Calculated properties

- monoclinic (P21/c) Hf0.5Zr0.5O2 with Dy on 12.5% of the cation sites and compensating vacancies on 3.12% of the O sites, stress-free, one quasi-random Hf14Zr14Dy4O62 cell: r2SCAN+rVV10 calculated density 7.952 g cm⁻³, effective phonon frequency of the polar modes 336 1/cm
- rutile (TiO2), iron-on-titanium substitution (FeTi), charge +2, spin 2, about Cs symmetry, nucleus: Ti with 6 O at 1.86 to 2.08 Å, 2.98 Å from the atom with the most spin: DD-PBE0 on HSE06 geometries (remark: hardly checked against measurements for such a metal) ⁴⁷Ti isotropic hyperfine coupling constant -2.11 MHz, anisotropic HFCC b(⁴⁷Ti) in A∥ = A_iso + 2b -0.47 MHz
- 3-atom In cluster on Ru(0001), with a full layer of H in fcc hollows, most stable isomer not lying flat on the surface: r2SCAN+rVV10 shortest In-In bond length in the cluster 3.06 Å, distance to the nearest surface H atom 2.14 Å, total Bader charge of the cluster 1.10 e, net spin magnetization of the cluster by Hirshfeld partitioning 0.0 μ_B, cluster/support interaction energy with the isolated cluster kept at its adsorbed geometry (positive for attraction) 4.01 eV
- the second transition state in the aqueous cleavage of the Ge-Si bond of GeHF2-SiH3 (a cluster model of SiGe) by F⁻, 3 further explicit waters, etchant at 1 mol/L, associative path; at this point: Ge-O forms: ωB97M-V/SMD//B3LYP-D4 Ge–Si(leaving group) Wiberg bond index 0.91, net atomic charge of the germanium centre from intrinsic atomic orbitals 1.15 e, q_IAO(leaving Si) 0.39 e, forming-bond Ge–O Wiberg index 0.16
- anosovite-type Ta3N5, indium-on-tantalum substitution (InTa), 8f position, 6-fold N coordination at mean distance 2.09 Å, chemical potentials vs the elements: In 0 eV, Ta -1.68 eV: r2SCAN with HSE06 band edges (remark: not checked against measurements) formation energy in the -1 charge state with the Fermi level at the valence band maximum 6.00 eV, formation energy in the -2 charge state with the Fermi level at the valence band maximum 6.52 eV, formation energy for EF in the middle of the band gap 4.25 eV
- rearranged surface-fluorinated m-ZrO2(-111) slab bearing F, with HF adsorbed at an areal density of 4.5 nm⁻², removal of one surface atom as ZrF4(g), 1.33 nm² supercell: RPBE//r2SCAN+rVV10 (remark: not checked against measurements; a rebuilt layer, which a real surface needn't reach; an upper bound) E_removal (easiest site found, any ligands from the surface) 0.40 eV
- WO2Cl2(a) + AlH3(a) → AlH3Cl(a) + WO2Cl(a) on a W(110) surface: harmonic transition-state theory on r2SCAN+rVV10//rev-vdW-DF2 (remark: the same calculation in rev-vdW-DF2 missed its lab check on barriers) base-10 logarithm of the per-site reverse rate constant in s⁻¹ at 300 °C and unit coverages -4.5
- free-standing 1T-ZrSe2 monolayer with Cl at the Se site: rev-vdW-DF2 (remark: depends on the cell's size; a lower bound, as the guest's own compounds aren't counted; not checked against measurements) neutral-state formation energy, Zr-rich, relative to Cl2 gas for Cl -2.95 eV, neutral-state formation energy, Se-rich, relative to Cl2 gas for Cl -1.00 eV
- AlAs, vacancy-carbon pair (VAs–CAs), lowest formation energy configuration for each q: HSE (remark: not checked against measurements) (2+/0) transition level above the valence band 0.62 eV, pressure coefficient of the energy separation from the VBM up to the (+2/0) level -90 meV/GPa, pressure coefficient of EC − ε(+2/0) 68 meV/GPa
- zinc blende AlN with Zn on 16.7% of the cation sites and V on 8.33% of the cation sites, stress-free, one quasi-random Al36Zn8V4N48 cell: LDA (remark: not checked against measurements) a lattice parameter 4.378 Å
- the gas-phase reaction SiH3OC(CF3)(CHC(CF3)(O)) → SiH2OC(CF3)(CHC(CF3)(O)) + H: RPBE//PBE0-D3(BJ) heat of reaction, ΔH, at 298 K 167.1 kJ/mol
- reaction SiH3SiH2SiH2* → SiH3SiH2* + SiH2* on Si/Ti-terminated C54-TiSi2(131) (axes a < b < c): r2SCAN+rVV10//rev-vdW-DF2 (remark: not checked against measurements; a bond is so stretched that an adsorbate may be little more than its pieces; an adsorbate has partly split) ΔrE for separately adsorbed species -0.97 eV
- 180° wall between polar domains on the (21-30) plane of wurtzite ZnS, IDB* model, kink interval 2½ cells, step mechanism: kink motion, biaxial strain (in the plane perpendicular to the polarization axis): +4%: r2SCAN+rVV10 (remark: not checked against measurements; small changes of the gap are unreliable) calculated electronic band gap (of a single domain, on the supercell's k-mesh) 2.47 eV, calculated electronic band gap (with the walls, on the supercell's k-mesh) 2.45 eV, ΔEv (relative to single domain) 0.02 eV, Ec − Ec(single domain) 0.01 eV
- 2D heterojunction of monolayer SnS2 and polar α-In2Se3-structured monolayer Ga2Se3, 1×1 SnS2 on the octahedral side of a 1×1 polar layer, the latter strained to match with its dipole pointing away from the interface: rev-vdW-DF2 (remark: not checked against measurements) vacuum-aligned VBM (upper-side vacuum) -5.977 eV, CBM vs. vacuum (top surface) -5.448 eV
- entrance-channel complex of the gas-phase WOCl4 + H2O → W(OH)2Cl4 addition, calculated as a singlet: r2SCAN-D4//ωB97X-D3(BJ) (remark: not checked against measurements) enthalpy relative to the separated reactants at 298 K -60.2 kJ/mol
- hydroxylated monoclinic HfO2(-111), with 2.3 terminal OH and 2.3 bridging OH per nm², Al atom (bonded to 3 C, and to O of the surface) of intact adsorbed AlEt3, coverage 0.76 per nm²: r2SCAN+rVV10 (remark: a bond of the surface opens) d_min(Al–C) 1.98 Å, distance from Al to its farthest bonded C neighbor 2.09 Å, Al(adsorbate)-O(surface) bond distance 1.83 Å, height relative to the topmost heavy atom of the surface before adsorption 0.9 Å